Simulation summary

formula  symmetry  system  theory  Voronoi spin population of the atom [electrons]
monoclinic hafnium oxide  P2_1/c  W dopant on a Hf site adjacent to a Si dopant on a Hf site (W_Hf–Si_Hf), charge 0, spin 1, about C1 symmetry, nucleus: Si with 4 O at 1.65 to 1.72 Å, part of the defect, 3.65 Å from the atom with the most spin  PBEsol on HSE06 geometries  0.011